An O atom (neighbours Ga at 1.83 Å (which has 4 O), Zn at 1.99 Å (4 O), In at 2.06 Å (4 O); 2.72 Å from the defect) at an O vacancy (charge +1; the missing O was bonded to 3 In; nearest metals In at 1.9 Å, In at 2.0 Å, In at 2.6 Å, Ga at 2.9 Å and In at 3.1 Å) in underdense amorphous InGaZnO4 of density 5.53 g/cm³ was studied in HSE06 on r²SCAN geometries (remark: not checked against measurements; a learned potential made the glass; this form is never the stable one in HSE06), where its isotropic component of the ¹⁷O hyperfine tensor equals -45.2 MHz, its smallest-magnitude principal value of the ¹⁷O hyperfine tensor equals -29.5 MHz, its ¹⁷O hyperfine coupling Ayy (intermediate-magnitude principal value) equals -29.9 MHz and its principal ¹⁷O hyperfine coupling constant of largest magnitude equals -76.3 MHz.